DFT results

Task: estimate the DFT (PBEsol) result for a beryllium substitutional on cobalt (BeCo) in Co2B (dicobalt boride) (space group I4/mcm) (1 out of 16).
Answer: electronic density of states near the Fermi level (within about 0.4 eV) 0.998 states/eV per atom, spin polarization near the Fermi level -39.09 %, net magnetic moment of the simulation cell (spin only) 11.6 Bohr magnetons and largest single-site spin moment (m_max) 1.016 Bohr magnetons

Q: What does DFT (PBEsol) give for Cu substituting for Fe (site 2 of 3) in Fe3Pt4Ni (space group Pmma) (1 in 12)?
A: The electronic density of states near the Fermi level (within about 0.4 eV) is 0.890 states/eV per atom, the spin polarization near the Fermi level is -29.98 %, the net magnetic moment of the simulation cell (spin only) is 40.16 Bohr magnetons and the largest single-site spin moment (m_max) is 3.054 Bohr magnetons.

Task: estimate the DFT (PBEsol) result for Pd substituting for Cu (next to 4 Ag and 8 Cu) in AgCu3 (space group C2/m) (5.56% Pd).
Answer: electronic density of states near the Fermi level (within about 0.4 eV) 0.302 states/eV per atom

Task: estimate the r2SCAN+rVV10 result for a neutral Ta vacancy in Hf2TaS2Se4 (space group P3m1) (36-atom cell).
Answer: electronic density of states near the Fermi level (within about 0.4 eV) 0.175 states/eV per atom

Q: What does r2SCAN meta-GGA give for a gold substitutional on magnesium (AuMg) in MgYCu (space group Pbcm) (1 out of 8)?
A: The electronic density of states near the Fermi level (within about 0.4 eV) is 0.629 states/eV per atom.

Task: estimate the DFT-LDA result for a neutral vacancy on the antimony sublattice (VSb) in Sc4SnC2Sb (space group P-6m2) (32-atom supercell).
Answer: electronic density of states near the Fermi level (within about 0.4 eV) 0.374 states/eV per atom

Q: What does TM give for Bi substituting for Ta (next to 4 Ta and 12 V) in HfTa3V8 (space group P3m1) (16.7% Bi)?
A: The electronic density of states near the Fermi level (within about 0.4 eV) is 1.226 states/eV per atom.

Q: What does HLE17 give for a calcium substitutional on barium (CaBa) (site 1 of 2) in NaBa3Ru2O9 (space group P-3m1) (1 out of 6)?
A: The electronic density of states near the Fermi level (within about 0.4 eV) is 0.719 states/eV per atom.

Task: estimate the r2SCAN+SOC result for a zinc substitutional on palladium (ZnPd) in δ-Pd2Al3 (space group P-3m1) (1 out of 18).
Answer: electronic density of states near the Fermi level (within about 0.4 eV) 0.215 states/eV per atom

Task: estimate the r2SCAN+D3(BJ)-ATM result for a neutral vacancy on the zirconium sublattice (VZr) (site 2 of 2) in Hf2Zr2MoC5 (space group R3m) (30-atom supercell).
Answer: electronic density of states near the Fermi level (within about 0.4 eV) 0.387 states/eV per atom

Q: What does HISS give for Te substituting for Sb in BaZn2Sb2 (space group I4/mmm) (1 in 10)?
A: The electronic density of states near the Fermi level (within about 0.4 eV) is 0.133 states/eV per atom.

Q: What does HSE06 hybrid DFT give for neutral antisite silver on the aluminum sublattice (AgAl) in LaYAgAl (space group F-43m) (32-atom supercell)?
A: The electronic density of states near the Fermi level (within about 0.4 eV) is 0.647 states/eV per atom.

Task: estimate the BEEF-vdW result for neutral antisite gold on the nickel sublattice (AuNi) (next to 1 Au, 7 In and 3 Ni) in PdNiAuIn2 (space group P3m1) (30-atom supercell).
Answer: electronic density of states near the Fermi level (within about 0.4 eV) 0.429 states/eV per atom

Task: estimate the r2SCAN+SOC result for Sn2Si5 (space group P1).
Answer: electronic density of states near the Fermi level (within about 0.4 eV) 0.080 states/eV per atom

Q: What does DFT-LDA give for 1T-niobium ditelluride?
A: The electronic density of states near the Fermi level (within about 0.4 eV) is 0.625 states/eV per atom.

Q: What does DFT (PBEsol) give for a platinum substitutional on palladium (PtPd) in BaPdZn2 (space group Cmcm) (1 out of 8)?
A: The electronic density of states near the Fermi level (within about 0.4 eV) is 0.476 states/eV per atom.

Task: estimate the BLYP result for a barium substitutional on hafnium (BaHf) in Hf2Si (dihafnium silicide) (space group I4/mcm) (1 out of 16).
Answer: electronic density of states near the Fermi level (within about 0.4 eV) 0.599 states/eV per atom

Task: estimate the r2SCAN meta-GGA result for a tantalum substitutional on titanium (TaTi) (14-fold site) in Ti5MoBi2 (space group I4/mmm) (1 out of 20).
Answer: electronic density of states near the Fermi level (within about 0.4 eV) 0.838 states/eV per atom

Task: estimate the r2SCAN meta-GGA result for Sr2Pd3ZnAlGa3 (space group Cm).
Answer: electronic density of states near the Fermi level (within about 0.4 eV) 0.490 states/eV per atom and mixing energy relative to Sr2Pd3ZnGa4 and Sr2Pd3ZnAl4 in the P-4m2 structure -0.420 meV per atom

Q: What does HISS give for a titanium substitutional on zirconium (TiZr) in ZrS (zirconium monosulfide) (space group P4/nmm) (1 out of 16)?
A: The electronic density of states near the Fermi level (within about 0.4 eV) is 0.438 states/eV per atom.

Q: What does DFT (PBEsol) give for a neutral vacancy on the molybdenum sublattice (VMo) (next to 8 Mo) in TiTa2Mo5 (space group I4/mmm) (32-atom supercell)?
A: The electronic density of states near the Fermi level (within about 0.4 eV) is 0.882 states/eV per atom.

Task: estimate the r2SCAN meta-GGA result for C substituting for Se in PdSe2 (space group Pa-3) (1 in 16).
Answer: electronic density of states near the Fermi level (within about 0.4 eV) 0.527 states/eV per atom

Q: What does r2SCAN meta-GGA give for a selenium substitutional on oxygen (SeO) in infinite-layer barium cuprate (1 out of 16)?
A: The electronic density of states near the Fermi level (within about 0.4 eV) is 0.260 states/eV per atom.

Q: What does AM05 give for a boron substitutional on carbon (B_C) (site 1 of 2) in V8Ga2C3N3 (space group P-3m1) (with 16.7% boron)?
A: The electronic density of states near the Fermi level (within about 0.4 eV) is 0.613 states/eV per atom.